Calculated properties

## B(OH)2-OSi(OH)3 + HF reaction in water (B–O cleavage, borosilicate glass cluster model), 4 further explicit waters, etchant at 1 mol/L, associative path
ωB97M-V/SMD//B3LYP-D4 results
remark: this method missed its lab check
electronic energy of the product complex relative to the separated reactants: -55.8 kJ/mol

## outward diffusion of O at the Ru(10-11) surface, the most weakly bound atom of an adsorbed layer of 10.6 O atoms/nm² (7 per cell), with the others left on the surface, from its most stable site up to 2.15 Å deep to that on the surface
BEEF-vdW + harmonic transition-state theory on rescaled rev-vdW-DF2 geometries and vibrations results
remark: not checked against measurements; a host atom moved far off its site
log10 of the rate constant in s⁻¹ (200 °C): 10.0
log10 of the rate constant in s⁻¹ (300 °C): 10.5
log10 of the rate constant in s⁻¹ (400 °C): 10.9

## rhodium at the coincidence-lattice interface of copper (111) with the (0001) face of β-phase Si3N4, one solute atom per 0.50 nm², matched at 9:1 surface cells, rotated by 0°, Si3N4 strained by -0.3% and -0.3%
DFT (r2SCAN) results
remark: this method missed its lab check; an idealized interface, with no sites tried inside the Si3N4; the conductor would break within itself first; the fracture surfaces are metastable; includes a transfer of charge that parted faces wouldn't have
Rice-Wang change in the work of separation per solute atom (negative if embrittling) (solute on the Si3N4 fracture surface): 1.02 eV
change in the work of separation per area (solute on the Si3N4 fracture surface): 0.33 J/m²

## tetragonal (P42/nmc) HfO2 with Y on 3.12% of the cation sites and V on 3.12% of the cation sites, stress-free, one quasi-random Hf30YVO64 cell
HSE06 on r²SCAN+rVV10 geometries results
remark: not checked against measurements; the tetragonal cell is distorted, and is tetragonal only on average
highest filled level relative to the polar Pca21 phase's (aligned at the anions): -0.13 eV
lowest empty level relative to the polar Pca21 phase's (aligned at the anions): 0.71 eV

## a free-standing (011) film of 8 cation layers cut from polar orthorhombic (Pca21) HfO2, polar axis c, with 1 × (F⁻ added on the positive face and H⁺ added on the negative face) per 37 Å² cell
HSE06 on r²SCAN+rVV10 geometries results
remark: not checked against measurements; the bare film is only metastable; sensitive to the arrangement of H
change in ionisation energy from the bare film (from the bulk band edge, mean of both faces): 1.16 eV

## COOH on CO-precovered Ir(111) (7.8 CO/nm²), 1.03 nm² cell
rev-vdW-DF2 results
remark: the layer rearranges into a higher form than its reference, and a lower one may exist
net Bader charge on the adsorbate: -0.24 e
work function change on adsorption: -0.06 eV
highest harmonic wavenumber of the adsorbate: 3546 cm-1

## gas-phase protolytic ligand exchange between TaCl5 and CH3C(O)OH forming Ta(CH3C(O)O)Cl4 and HCl
CCSD(T)//ωB97X-D3(BJ) results
remark: the same calculation in ωB97M-V missed its lab check on activation energies; part of the path wasn't followed, so the barrier may be higher; its basis overbinds saddles with such heavy atoms, so the barrier is probably too low
activation enthalpy at 298 K (from separated reactants, singlet path): -14.8 kJ/mol

## amorphous In-Ga-Zn oxide (In:Ga:Zn = 3:2:1), In atom (bonded to 6 O; 3.17 Å from the defect) at an O vacancy (charge 0; the missing O was bonded to 2 In, 1 Ga and 1 Zn; nearest metals Zn at 1.5 Å, Ga at 1.7 Å, In at 2.2 Å, In at 2.7 Å and In at 3.2 Å)
LAK on r²SCAN geometries results
remark: such values missed their lab check, which had only other elements; a learned potential made the glass; the sign means little, as η is near 1
quadrupole coupling C_Q of ¹¹⁵In: 275 MHz

## H-containing P_Si complex near the interface of HfO2/SiO2 on Si0.75Ge0.25(001) coherently strained to Si, 2.1 Å into the Si0.75Ge0.25 from interface 1, the upper (001) face of Si0.75Ge0.25 against SiO2
hybrid DFT (HSE06) results
remark: one site in one model; includes a wider rearrangement of the stack; its depth differs with its charge; not checked against measurements
binding energy (positive if bound) relative to a free H atom (charge +1 before and after): 1.68 eV

## gas-phase protolysis MoHCp(CO)3 + CH3OH → Mo(CH3O)Cp(CO)3 + H2
ωB97M-V on a saddle from the learned potential OrbMol-v2 results
remark: not checked against measurements; DFT didn't confirm this saddle
transition-state electronic energy relative to the separated reactants (singlet path): 223.2 kJ/mol

## bare Rh(111), W atom (in Cl4W; bonded to 4 Cl, and to 3 Rh of the surface) of the adsorbed product of the step WCl5 → WCl4* + Cl*, coverage 1.01 per nm²
PBEsol ΔSCF on r²SCAN+rVV10 geometries results
remark: not checked against measurements; the product may have lower forms; less sure for a transition metal in a compound
core-level W 4f7/2 binding-energy shift (relative to W bonded to 6 F in gaseous WF6, after adding the adsorbate-free surface's work function): -7.46 eV

## diamond (Fd-3m) with 3.12% of the C atoms replaced by Sn (5.5×10²¹ cm⁻³), periodic array of neutral dopants, at the undoped r2SCAN lattice, no spin-orbit coupling
TASK on r²SCAN geometries results
remark: not checked against measurements
shift on doping of the lowest level into which the valence band edge splits: -1.656 eV
spectral weight of the lowest level into which the valence band edge splits: 26 %
shift on doping of the second-lowest level into which the valence band edge splits: 0.795 eV
spectral weight of the second-lowest level into which the valence band edge splits: 64 %